DFT results

formula & system & method & result \\
\hline
the transition state of the gas-phase ligand exchange ReF6 + Si2H6 → ReHF5 + SiH3SiH2F & doublet path & ωB97X-D3(BJ) & Re-F distance (breaking bond) 2.00 Å; Re-F Mayer bond order (breaking bond) 0.63; Si-H distance (breaking bond) 1.62 Å; Si-H Mayer bond order (breaking bond) 0.44; Re-H distance (forming bond) 1.77 Å; Re-H Mayer bond order (forming bond) 0.49 \\
gaseous ReF4 & - & PBE0-D3(BJ) & Re-F distance (centre to ligand) 1.850 Å; intrinsic atomic orbital charge on the central Re 1.91 e; Bader charge on the central Re 2.46 e \\
the product complex of the gas-phase abstraction ReF6 + H → ReF5 + HF & triplet & ωB97X-V & Re-F distance (bond that the reaction breaks) 2.23 Å; Re-F Mayer bond order (bond that the reaction breaks) 0.27; H-F distance (bond that the reaction forms) 0.94 Å; H-F Mayer bond order (bond that the reaction forms) 0.90 \\
transition state for gas-phase ligand exchange between ReF$_6$ and Al(CH$_3$)$_3$ to give Re(CH$_3$)F$_5$ and Al(CH$_3$)$_2$F & doublet path & ωB97X-D3(BJ) & Re-F distance (breaking bond) 1.92 Å; Re-F Mayer bond order (breaking bond) 0.72; Al-C distance (breaking bond) 1.99 Å; Al-C Mayer bond order (breaking bond) 0.94; Re-C distance (forming bond) 3.27 Å; Re-C Mayer bond order (forming bond) 0.17 \\
reaction of ReF$_6$ with SiH$_4$ to form Re(SiH$_3$)F$_5$ and HF in the gas phase & - & ωB97X-D3(BJ) & Re-F distance (reacting bond in the first reactant) 1.82 Å; Re-F Mayer bond order (reacting bond in the first reactant) 1.07; Hirshfeld charge on the Re in the first reactant 0.92 e; H-Si distance (reacting bond in the second reactant) 1.48 Å; H-Si Mayer bond order (reacting bond in the second reactant) 0.96 \\
gaseous ReF4⁺ & triplet, cation of: rhenium tetrafluoride & ωB97X-D3(BJ) & Re-F distance (center to ligand) 1.795 Å; smallest F-Re-F angle 109 degrees; largest F-Re-F angle 110 degrees \\